DFT results

When SrPt3Al2 in P6/mmm, No. 191 is calculated with r2SCAN, quasi-harmonic to first order, the thermal expansion along c at 300 K by r2SCAN is 7.0 10⁻⁶/K.